First-principles data

r²SCAN run on CrO (P42/mmc), -0.8% biaxial strain in the (001) plane finished: lattice constant a = 2.914 Å, lattice constant c = 5.407 Å, density = 4.918 g/cm³, mean distance to the nearest neighbour = 1.988 Å, shortest distance from Cr to its first shell of neighbours = 1.988 Å, longest distance from Cr to its first shell of neighbours = 1.988 Å
r²SCAN run on trigonal zirconium tungsten molybdenum nitride (ZrW₂MoN₄) (P3m1), +2% uniaxial strain along [11-20] finished: lattice constant a = 2.896 Å, lattice constant c = 11.60 Å, density = 11.88 g/cm³, mean distance to the nearest neighbour = 2.184 Å, shortest distance from W to its first shell of neighbours = 2.165 Å, longest distance from W to its first shell of neighbours = 2.215 Å
PBE run on Pt4SiGe3 (Pm), -1.2% biaxial strain in the (001) plane finished: lattice constant a = 5.470 Å, lattice constant b = 3.730 Å, lattice constant c = 7.250 Å, density = 11.65 g/cm³, mean distance to the nearest neighbour = 2.450 Å, shortest distance from Si to its first shell of neighbours = 2.376 Å
PBEsol run on tetragonal tungsten molybdenum carbide (WMoC) (I-4m2), +0.8% uniaxial strain along [110] finished: lattice constant a = 4.284 Å, lattice constant c = 7.976 Å, density = 13.24 g/cm³, mean distance to the nearest neighbour = 2.068 Å, shortest distance from W to its first shell of neighbours = 2.052 Å, longest distance from W to its first shell of neighbours = 2.143 Å
PBE+D3(BJ) run on hexagonal ordered GaTe₀.₅Se₀.₅ (P-6m2), at 3 GPa finished: lattice constant a = 3.865 Å, lattice constant c = 15.43 Å, density = 5.757 g/cm³, mean distance to the nearest neighbour = 2.478 Å, shortest distance from Ga to its first shell of neighbours = 2.394 Å, longest distance from Ga to its first shell of neighbours = 2.611 Å
PBEsol run on TaVS5 (I4mm), at 3 GPa finished: lattice constant a = 6.234 Å, lattice constant c = 10.53 Å, density = 3.183 g/cm³, mean distance to the nearest neighbour = 2.174 Å, shortest distance from V to its first shell of neighbours = 2.111 Å, longest distance from V to its first shell of neighbours = 2.197 Å
PBE run on orthorhombic nickel indium antimonide (Ni₂InSb) (Pmn2₁), +2% uniaxial strain along [100] finished: lattice constant a = 3.875 Å, lattice constant b = 6.130 Å, lattice constant c = 5.728 Å, density = 8.641 g/cm³, mean distance to the nearest neighbour = 2.580 Å, shortest distance from Sb to its first shell of neighbours = 2.517 Å
PBE run on rhombohedral titanium carbide (Ti₈C₅) (R-3m) finished: lattice constant a = 6.134 Å, lattice constant c = 14.88 Å, density = 4.553 g/cm³, mean distance to the nearest neighbour = 2.116 Å [observed: a = 6.115, c = 14.9 Å (trigonal ordered)]